orthorhombic Sc₃Si (Pnma), (010) slab, 12.6 Å thick
functional: HSE06
remark: doubtful: it includes the strain energy of another functional's geometry
surface energy: 1.52 J/m2